DFT (r2SCAN) predicts that YRbO₂ (space group R-3m, rhombohedral) has a shear modulus of 52 GPa and a Young's modulus of 130 GPa.
r2SCAN+U predicts that RhFe₂BO₆ (space group Pna2₁, orthorhombic) has a free energy of adsorbed OH of 0.39 eV, an overpotential of oxygen evolution of 0.29 V and a free energy of the step from OH to O of 1.52 eV.